Calculated properties

Mg3GeTe4 (space group I-42m) by r2SCAN+rVV10 => average Bader charge of Mg 1.60 e, average Bader charge of Ge 0.51 e, average Bader charge of Te -1.33 e
MnTcO4Br (space group C2/m, #12) by r2SCAN+U => effective mass of holes at 13° to the a-axis 6.1 m_e, m_h at 13° to the (001) plane normal 12 m_e, hole effective mass along b 13 m_e